Al(CH₃)₃I* + ScI₂* → Al(CH₃)₂I* + Sc(CH₃)I₂* on Al₃Sc(111) (Al/Sc termination) by harmonic transition-state theory on optB88-vdW//rev-vdW-DF2 (remark: the same calculation in rev-vdW-DF2 missed its lab check on barriers; an adsorbate has partly split; the saddle is only one stage's, and another may be higher; DFT didn't follow the whole path) -> log10(kf/s⁻¹) at 200 °C, per site at unit coverages 10.8, log10(kf/s⁻¹) at 300 °C, per site at unit coverages 11.1, log10(kf/s⁻¹) at 400 °C, per site at unit coverages 11.4
the gas-phase insertion NbI5 + SiF2 → Nb(SiF2I)I4 by r2SCAN-D4//ωB97X-D3(BJ) (remark: the same calculation in ωB97M-V missed its lab check on transition metals' reaction enthalpies) -> ΔHr(T = 298 K) -142.0 kJ/mol
monolayer MoS2, after replacing 2.9 S per nm² by F, 1.40 nm² cell by HSE06//r2SCAN+rVV10 -> change in vacuum level on surface modification, aligned to the potential in the slab interior 0.13 eV
nitrogen incorporated in place of oxygen in an amorphous Ga-Zn-O network (Ga-to-Zn ratio of 1 to 1), where the host O had one 1.91 Å bond to Ga and three bonds to Zn of 1.98, 2.00 and 2.02 Å by HSE06 (remark: a learned potential made the glass; not checked against measurements, and a related check on crystals missed; the RPA puts such levels lower in energy; one site in one model) -> transition level ε(+/-) measured down from the CBM 0.89 eV
N dangling bond (backed by two Si) near the interface of nitrided SiO2 on Si0.75Ge0.25(110) strained to Si, 0.3 Å into the amorphous SiO2 from interface 2, total charge 0, reaction: N• + H2 → N-H + H by LC-ωPBE (remark: one path at one site in one model; the released atom ends up bonded, not free; the reactants have a lower arrangement; not checked against measurements) -> Ea (forward) 0.52 eV, ΔE_rxn -1.18 eV
polar orthorhombic (Pca21) ZrO2 with Ce on 12.5% of the cation sites, (001) film at +2% biaxial strain, one quasi-random Zr28Ce4O64 cell, single domain, axis 1 the long one and 3 along the polarization as counted from fluorite by PBEsol (remark: not checked against measurements) -> piezoelectric coefficient e33 -2.35 C/m², piezoelectric coefficient e31 -2.74 C/m², piezoelectric coefficient e32 -2.02 C/m², piezoelectric coefficient e15 -0.46 C/m², piezoelectric coefficient e24 0.60 C/m²
wz-CoO(0001) with 5.7 bridging OH nm⁻², as a model of the native oxide on cobalt, reaction O-H* + Hf(NEtMe)4 → O-Hf(NEtMe)3* + HNEtMe (Hf(NEtMe)4 = tetrakis(ethylmethylamido)hafnium), in-plane cell area 1.40 nm², pressure of the gas 10 Pa by transition-state theory on HSE06-D3(BJ)//r2SCAN+rVV10 (remark: r2SCAN+rVV10 missed its lab check on sticking probabilities; includes a rearrangement of the surface) -> common logarithm of the net per-site reaction rate in s⁻¹ at 150 °C, competition from other reactions ignored 4.1, common logarithm of the net per-site reaction rate in s⁻¹ at 250 °C, competition from other reactions ignored 4.1, common logarithm of the net per-site reaction rate in s⁻¹ at 350 °C, competition from other reactions ignored 4.0, common logarithm of the net per-site reaction rate in s⁻¹ at 450 °C, competition from other reactions ignored 4.0
clean (110) surface of NiAl, surface Ni atom (bonded to 6 Al and 4 Ni, and to Cl of the adsorbate; 0.2 Å below the adsorbate-free surface's top heavy atom; one of 2 alike) beside reacted MoOCl4 (split into Cl3MoO (on Al and Ni) and Cl (on Al and Ni)), adsorbed at an areal density of 1.08/nm² by PBEsol ΔSCF on r2SCAN+rVV10 geometries (remark: its lab check passed, but had no case like this; other products may be lower) -> nickel 2p3/2 electron binding energy below the Fermi level after calibration against a single experimental peak 852.44 eV, Ni 2p3/2 binding energy shift relative to the substrate peak -0.43 eV
amorphous oxide with a metal composition of In:Ga:Zn = 4:2:3, 12 O atoms (those within 4 Å of the defect) at an O vacancy (charge 0; the missing O was bonded to 3 In and 1 Zn; nearest metals In at 1.9 Å, In at 2.2 Å, Zn at 2.3 Å, In at 2.3 Å and Zn at 3.2 Å) by r2SCAN (remark: not checked against measurements; a learned potential made the glass; it may ionize in a larger cell) -> mean O 1s ΔBE (initial state, same atoms, defective minus defect-free) 0.09 eV
bare W(110) surface, Mo(CO)6 adsorbed on a full inhibitor layer of benzotriazole (bound by benzotriazole → C6H5N3*; 2.0 per nm²), less one molecule per cell,, simulation cell cross-section 1.48 nm² by transition-state theory on optB88-vdW//r2SCAN+rVV10 (remark: not checked against measurements; with estimated vibrations) -> decadic logarithm of the molecular desorption rate constant in s⁻¹ at 150 °C 12.5
α-cristobalite SiO2(101) with 4.9 single silanols per nm², etch step (*O)SiF3 + COF2(g) → *OCOF + SiF4(g) (COF2 breaking the last Si-O back bond; once the site has reacted with 2 HF), 1.63 nm² cell by HSE06-D3(BJ)//r2SCAN+rVV10 -> calculated electronic band gap of the thin slab prior to the step, with surface states included 7.73 eV, E_HOMO − E_vac of the slab before reaction -9.20 eV, E_LUMO (slab, before reaction, vs. vacuum) -1.47 eV, calculated transition-state bandgap of the thin slab with surface states 7.25 eV, calculated band gap Eg of the thin slab after reaction (surface states included, any gas-phase product removed) 7.72 eV, vacuum-aligned highest occupied level of the product slab, free of gaseous products -9.13 eV
adlayer of atomic H on Al/Cu-terminated θ-CuAl2(101), cell cross-section 1.41 nm^2 by rev-vdW-DF2 (remark: not checked against measurements; the surface itself rearranges; lies above a mixture of thinner and denser layers in rev-vdW-DF2) -> integral formation energy per adsorbate at 10.7 nm⁻², referred to gaseous H₂ -0.08 eV, integral formation energy per adsorbate at 12.8 nm⁻², referred to gaseous H₂ -0.09 eV
gas-phase dissociative electron attachment e⁻ + InMe(NMe2) → In(NMe2) + CH3⁻ by CCSD(T)//ωB97X-D3(BJ) (remark: not checked against measurements) -> thermodynamic threshold energy at 0 K 0.70 eV
gas-phase dissociative electron attachment e⁻ + W(CO)(NH3) → W(NH3)⁻ (as loosely held pieces) + CO by PBE0-D3(BJ)//ωB97X-D3(BJ) (remark: not checked against measurements) -> thermodynamic threshold energy at 0 K 1.54 eV
a-InGaZnO₄ (low density, 5.53 g/cc), In atom (neighbours O at 2.07, 2.15, 2.23, 2.24, 2.25 and 2.34 Å; nearest metal Ga at 3.09 Å; 4.01 Å from the defect) at an O vacancy (charge +1; the missing O was bonded to 2 In and 1 Zn; nearest metals In at 2.1 Å, In at 2.1 Å, Zn at 2.7 Å, Zn at 3.6 Å and Zn at 3.7 Å) by LAK on r2SCAN geometries (remark: a learned potential made the glass; it may ionize in a larger cell; this form is never the stable one in HSE06) -> s contribution to the local spin moment in the PAW sphere 0.002 electrons, spin-up minus spin-down p occupancy of the atom's PAW sphere -0.001 electrons, net spin of d character in the atom's projector augmented-wave sphere 0.000 electrons
a shorted capacitor of tetragonal (P4mm) BaTiO3 (001) between VN(001) electrodes, 17 cation planes thick, ending in BaO, rock-salt VN strained to fit the film, abrupt single-domain model by RPBE on r2SCAN+rVV10 geometries (remark: not checked against measurements; carriers spilled into the film in r2SCAN+rVV10, so barriers and fields reflect a pinned band edge, not the interface) -> E⊥ in the film (normal to the film plane, negative if opposing P) 1.4 MV/cm
bare Mo(110), reaction [C2H5O]* + Mo(NtBu)2(NMe2)2 → NMe2* + [C2H5O]Mo(NtBu)2(NMe2) (Mo(NtBu)2(NMe2)2 = bis(tert-butylimido)bis(dimethylamido)molybdenum) at a full inhibitor layer of ethanol (bound by EtOH → C2H5O* + ½ H2; 5.9 per nm²), 1.54 nm² cell, gas at 10 Pa by transition-state theory on rev-vdW-DF2//r2SCAN+rVV10 (remark: not checked against measurements; from a constrained structure, not a true saddle; with estimated vibrations) -> Arrhenius parameter Ea for the rate constant from the adsorbed state at 250 °C 1.84 eV, log10 of the surface reaction rate constant relative to the adsorbed state, k in s⁻¹, T = 250 °C -8.2, log10(k_−1/s⁻¹) for the reverse step at 250 °C 4.9, log10 of the reaction probability at 250 °C -22.8
adsorbed Al atom on Al/Ru-terminated RuAl(211) (CsCl structure), bulk-truncated surface by RPBE (remark: the same calculation in r2SCAN missed its lab check on pure metals' adatoms; no saddle was resolved above the path's highest minimum; the saddle point is unconfirmed; this ideal face wouldn't be stable in equilibrium; uses lower magnetic states in which it wasn't relaxed) -> barrier height for migration along the [011̄] direction 1.66 eV, barrier height for migration crosswise to [011̄] 1.46 eV
free pair of neutral potassium and vanadium atoms, Φ = V/VC, with VC the bare-nucleus Coulomb repulsion, lowest electronic state found by scalar-relativistic r2SCAN (remark: not checked against measurements) -> screening function at an interatomic distance of 0.5 Å 0.0711, screening function at an interatomic distance of 0.6 Å 0.0504, screening function at an interatomic distance of 0.7 Å 0.0350
second intermediate in the aqueous cleavage of the Si-Si bond of Si(OSiH3)(SiH3)(OH)-SiH3 (a cluster model of silicon with oxygen) by HF2⁻, 3 further explicit waters, etchant at 1 mol/L, associative path; at this point: with the bond broken and a new group on the center by B3LYP-D4/C-PCM -> internuclear distance of the scissile Si–Si bond to the leaving group 4.161 Å, internuclear separation R(Si–F) of the new bond 1.630 Å, entering group–reaction centre–leaving group bond angle 180 °
gaseous Mo(CO)(NH3), name: ammine(carbonyl)molybdenum by ωB97M-V//ωB97X-D3(BJ) (remark: not checked against measurements; spin-contaminated) -> EA (vertical) 0.52 eV, AEA 0.56 eV, anion VDE 0.56 eV
bare Co(0001) surface, band of the wag of CH2 bonded to C and S (mixed with the rock of CH3 bonded to C; one mode per cell) at the reacting site after the step EtSH → SEt* + H* (EtSH dissociates at a bond to H), supercell cross-section 0.8 nm² by PBEsol (remark: not checked against measurements; the product may have lower forms) -> surface-normal component of the infrared intensity per cell 11 km/mol
Ru adatom on suspended single-layer 1H-MoS₂ with a single Re_Mo substitution, at the highest point of the minimum-energy path through the sheet by r2SCAN+rVV10 -> minimum Ru–Mo distance 2.64 Å, sheet deformation energy 7.13 eV
rock-salt GaN co-doped with 8.33 at.% Zn and 4.17 at.% Ta (cation basis), zero external stress, random alloy modelled by one Ga₄₂Zn₄Ta₂N₄₈ SQS by LDA (remark: not checked against measurements) -> a-axis lattice constant 4.206 Å
gas-phase reaction [CuF]2 → 2 CuF by a collision-limit estimate on PBE0-D3(BJ) (remark: not checked against measurements) -> maximum possible log10 k∞ at 200 °C, k∞ in s⁻¹ -3.3, maximum possible log10 k∞ at 300 °C, k∞ in s⁻¹ 0.0, maximum possible log10 k∞ at 400 °C, k∞ in s⁻¹ 2.4
zinc-blende InP (F-43m), N on P's site next to a vacancy of P, charge +3, Cs symmetry, local vibrational mode: the 2nd highest of 3 by PBEsol at r2SCAN's lattice -> ω_harm (64-site cell, 1 k-point) 428 cm-1
OsAl (Pm3̄m, cubic), random vacancies on the Al sublattice, 12% of Al sites, equivalent to 6.1 per 100 total lattice sites, no thermal vibrations, isotropic average by LDA + Kubo-Greenwood on PBEsol geometries (remark: not checked against measurements; spin-orbit coupling, which is left out, would probably raise it) -> residual resistivity ρ0 41.8 μΩ·cm, ρ_res/c (c = defect concentration) 6.8 μΩ cm per % of sites
AlN(0001) with 75% of the surface Al atoms bearing NH₂ and 25% bearing NH₃, bis(ethylbenzene)molybdenum adsorbed, simulation cell cross-section 1.00 nm² by r2SCAN+rVV10 (remark: the polar slab has an unscreened field) -> adsorption-induced dipole moment per cell, positive if its positive end points away from the surface -0.03 e Å, zero-point correction to the adsorption energy, ΔE_ZPE 0.01 eV, harmonic ΔS of adsorption at 250 °C and 1 bar -191 J/(mol K)
the gas-phase reaction Nb(CH3O)5 → NbH(CH3O)4 + HCHO by ωB97M(2)//PBE0-D3(BJ) (remark: not checked against measurements) -> ΔHr(T = 298 K) 207.1 kJ/mol
amorphous Ga2O3, O atom (bonded to 3 Ga; 2.27 Å from the defect) at interstitial H (charge -1; as H on metal; nearest metals Ga at 1.6 Å, Ga at 2.3 Å, Ga at 2.6 Å, Ga at 2.7 Å and Ga at 3.1 Å) by LAK on r2SCAN geometries (remark: such values missed their lab check; a learned potential made the glass; usually not the lowest form at this charge; includes a lasting rearrangement of the glass) -> nuclear quadrupole coupling constant C_Q of ¹⁷O 5.51 MHz
rutile tin dioxide (P4₂/mnm, tetragonal), Y dopant on a Sn site (YSn), defect charge of -1 by r2SCAN -> smallest eigenvalue of the on-site force-constant matrix of Y 11.5 eV/Å², on-site IFC of Y (intermediate axis) 19.6 eV/Å², largest eigenvalue of the on-site force-constant matrix of Y 23.6 eV/Å²
dissociation of gas-phase SnHBr₃⁺ into SnBr₃⁺ and H by ωB97M-V//ωB97X-D3(BJ) (remark: not checked against measurements) -> 0 K dissociation energy 0.97 eV